With GGA-PBEsol, we obtain for orthorhombic PtGeS (Pca2₁, No. 29) a lowest optical phonon at the zone centre (negative if imaginary) of 107.9 cm⁻¹, a mean lattice thermal conductivity at 300 K of 26.00 W/(m K) and a mean lattice thermal conductivity at 300 K with a single isotope of each element of 27.03 W/(m K).

Calculations on LaBr2 (R3m) (-1.2% biaxial strain in the (0001) plane) with HSE06+D3(BJ) yield a lowest optical phonon at the zone centre (negative if imaginary) of 76.13 cm⁻¹.